Calculations on a substitutional chromium impurity at the zirconium site (Cr_Zr) in ZrPtBa₂O₆ (No. 225) with r2SCAN with HSE06 band edges (remark: further charges may be stable) yield an emission linewidth at room temperature for electron capture by the 0 charge state of 0.47 eV. Calculations on a substitutional aluminum impurity at the silicon site (Al_Si) in CaGeSiO₅ (No. 15) with r2SCAN with HSE06 band edges (remark: further charges may be stable) yield an emission linewidth at room temperature for electron capture by the 0 charge state of 0.77 eV. Calculations on a substitutional chlorine impurity at the oxygen site (Cl_O) in GeSe₂O₆ (No. 14) (site 4e at 0.29 0.71 0.59) with r2SCAN with HSE06 band edges yield an emission linewidth at room temperature for electron capture by the +1 charge state of 0.77 eV. Calculations on Sr on Rb's site in Rb2PtCl6 (Fm-3m) with r2SCAN+rVV10 with HSE06 band edges (remark: further charges may be stable) yield a photoluminescence linewidth at room temperature for recombination of a valence-band hole with the defect in charge state 0 of 0.54 eV. With r2SCAN with HSE06 band edges, we obtain for a substitutional vanadium impurity at the indium site in MoIn₂O₆ (No. 136) (remark: further charges may be stable; Its formation energy is below zero at every Fermi level, so either the crystal takes up this defect in bulk, or a competing phase that would limit it isn't listed) a photoluminescence linewidth at room temperature for recombination of a valence-band hole with the defect in charge state +1 of 0.56 eV. With DD-RSH-CAM, we obtain for an oxygen vacancy (V_O) in TiHf₃O₈ (No. 2) (site 2i at 0.43 0.66 0.92) (remark: further charges may be stable) a photoluminescence linewidth at room temperature for recombination of a valence-band hole with the defect in charge state +1 of 0.74 eV. With r2SCAN with HSE06 band edges, we obtain for a substitutional phosphorus impurity at the silicon site (P_Si) in paracelsian-type Ga₂SrSi₂O₈ (site 4e at 0.45 0.7 0.06) (remark: further charges may be stable) a photoluminescence linewidth at room temperature for recombination of a valence-band hole with the defect in charge state 0 of 0.96 eV. With r2SCAN+rVV10 with HSE06 band edges, we obtain for a substitutional niobium impurity at the hafnium site (Nb_Hf) in trigonal hafnium molybdate (No. 163) (site 4f at 1/3 2/3 0.03) a photoluminescence linewidth at room temperature for recombination of a valence-band hole with the defect in charge state 0 of 0.50 eV. Calculations on a substitutional chlorine impurity at the sulfur site (Cl_S) in orthorhombic germanium disulfide (No. 43) (site 16b at 0.09 0.27 0.41) with r2SCAN+rVV10 with HSE06 band edges yield a photoluminescence linewidth at room temperature for recombination of a valence-band hole with the defect in charge state 0 of 0.54 eV. Calculations on a substitutional arsenic impurity at the silicon site (As_Si) in lanthanum disilicate (No. 12) with r2SCAN with HSE06 band edges yield an emission linewidth at room temperature for electron capture by the 0 charge state of 0.87 eV. With r2SCAN with HSE06 band edges, we obtain for a substitutional manganese impurity at the germanium site (Mn_Ge) in CdBeGe₂P₄ (No. 82) (site 2d at 0 0.5 0.75) a photoluminescence linewidth at room temperature for recombination of a valence-band hole with the defect in charge state -1 of 0.20 eV. Calculations on V on Sc's site in ScVO2(SeO3)2 (P21/c) with r2SCAN with HSE06 band edges yield an emission linewidth at room temperature for electron capture by the +1 charge state of 0.58 eV. Calculations on platinum at an interstitial site (Ptᵢ) in C-type yttrium oxide with r2SCAN with HSE06 band edges (remark: further charges may be stable) yield a photoluminescence linewidth at room temperature for recombination of a valence-band hole with the defect in charge state +1 of 0.69 eV. Calculations on In on Zn's site in ZnP2S6 (C2/c) with r2SCAN with HSE06 band edges (remark: further charges may be stable) yield a photoluminescence linewidth at room temperature for recombination of a valence-band hole with the defect in charge state -1 of 0.42 eV. With r2SCAN with HSE06 band edges, we obtain for a substitutional nitrogen impurity at the oxygen site (N_O) in orthorhombic strontium bismuth niobate (site 8b at 0.08 0.48 0.2) (remark: further charges may be stable) an emission linewidth at room temperature for electron capture by the 0 charge state of 0.64 eV. Calculations on an oxygen vacancy (V_O) in ScEr₃K₄O₈ (No. 166) (site 18h at 0.16 0.84 0.56) with r2SCAN with HSE06 band edges (remark: further charges may be stable) yield an emission linewidth at room temperature for electron capture by the +2 charge state of 0.59 eV. Calculations on a substitutional magnesium impurity at the aluminum site (Mg_Al) in β-AlGaO₃ with r2SCAN with HSE06 band edges (remark: further charges may be stable) yield an emission linewidth at room temperature for electron capture by the 0 charge state of 0.72 eV. With r2SCAN with HSE06 band edges, we obtain for Mg on Tm's site in TmAcWO6 (P312) an emission linewidth at room temperature for electron capture by the 0 charge state of 0.75 eV. Calculations on a substitutional barium impurity at the potassium site (Ba_K) in NbLi₄KO₅ (No. 2) with r2SCAN with HSE06 band edges yield a photoluminescence linewidth at room temperature for recombination of a valence-band hole with the defect in charge state 0 of 0.58 eV. With r2SCAN with HSE06 band edges, we obtain for a substitutional zirconium impurity at the yttrium site (Zr_Y) in strontium yttrium oxide (No. 227) (remark: further charges may be stable) a photoluminescence linewidth at room temperature for recombination of a valence-band hole with the defect in charge state 0 of 0.67 eV. Calculations on a fluorine vacancy (V_F) in BiMgBaF (No. 129) with r2SCAN+rVV10 with HSE06 band edges yield a photoluminescence linewidth at room temperature for recombination of a valence-band hole with the defect in charge state 0 of 0.31 eV. With r2SCAN+rVV10 with HSE06 band edges, we obtain for interstitial antimony (Sbᵢ) in 2H-gallium antimonide an emission linewidth at room temperature for electron capture by the +1 charge state of 0.18 eV. With r2SCAN with HSE06 band edges, we obtain for a substitutional cobalt impurity at the molybdenum site (Co_Mo) in Mo₄Y₂O₁₅ (No. 14) (site 4e at 0.12 0.1 0.16) an emission linewidth at room temperature for electron capture by the 0 charge state of 0.68 eV. With r2SCAN with HSE06 band edges, we obtain for Ga vacancy in SrLaGaO4 (I4mm) an emission linewidth at room temperature for electron capture by the -2 charge state of 0.51 eV. Calculations on Zr on Y's site in KLiYF5 (P21/c) with r2SCAN with HSE06 band edges yield a photoluminescence linewidth at room temperature for recombination of a valence-band hole with the defect in charge state 0 of 0.79 eV. With r2SCAN with HSE06 band edges, we obtain for a substitutional nitrogen impurity at the sulfur site (N_S) in HgMg₄S₅ (No. 160) (site 3a at 0 0 0.15) (remark: further charges may be stable) an emission linewidth at room temperature for electron capture by the 0 charge state of 0.48 eV. Calculations on a substitutional europium impurity at the zinc site (Eu_Zn) in GaZn₂PN₄ (No. 82) (site 2c at 0 0.5 0.25) with r2SCAN with HSE06 band edges yield an emission linewidth at room temperature for electron capture by the +1 charge state of 0.43 eV. With r2SCAN with HSE06 band edges, we obtain for a magnesium vacancy (V_Mg) in Mg₃CaGeN₄ (No. 8) (site 2a at 0.79 0 0.15) an emission linewidth at room temperature for electron capture by the -1 charge state of 0.45 eV. Calculations on a substitutional beryllium impurity at the boron site (Be_B) in triclinic magnesium pyroborate (site 2i at 0.16 0.12 0.83) with r2SCAN with HSE06 band edges (remark: further charges may be stable) yield an emission linewidth at room temperature for electron capture by the 0 charge state of 0.86 eV. With r2SCAN with HSE06 band edges, we obtain for a sodium vacancy (V_Na) in Na₂LiN₃H₆ (No. 84) (site 2a at 0 0 0) (remark: further charges may be stable) an emission linewidth at room temperature for electron capture by the 0 charge state of 0.71 eV. Calculations on a substitutional fluorine impurity at the oxygen site (F_O) in niobium pentoxide (No. 1) (site 1a at 0.86 0.31 0.41) with r2SCAN with HSE06 band edges (remark: further charges may be stable) yield a photoluminescence linewidth at room temperature for recombination of a valence-band hole with the defect in charge state 0 of 0.63 eV. With r2SCAN with HSE06 band edges, we obtain for interstitial nitrogen (Nᵢ) in Al₇BN₈ (No. 8) (remark: further charges may be stable) a photoluminescence linewidth at room temperature for recombination of a valence-band hole with the defect in charge state -1 of 0.74 eV.